ordered In0.25Ga0.75N (space group Amm2, #38), (001) biaxial strain, ε = -2%; r²SCAN; E_strain 7.660 meV/atom; average in-plane stress (tensile positive) -4.897 GPa
CaSn2 (space group P-3m1, #164), +4.5% strain along the [11-20] axis, no transverse cell relaxation; r²SCAN (remark: doubtful); E_strain 13.19 meV/atom